{"formula": "molybdenum diphosphide (MoP2)", "sg": "Cmc21", "case": "uniaxial strain ε = -1.5% along [100]", "xc": "DFT-r2SCAN", "lowest optical phonon at the zone centre (negative if imaginary) [cm⁻¹]": 218.9}
{"formula": "YbAgSb", "sg": "F-43m", "xc": "DFT-PBEsol", "theoretical band gap [eV]": 0.0}